At the r2SCAN level, GaRu₂W [Fm-3m] shows a volume per atom of 14.2 Å3/atom.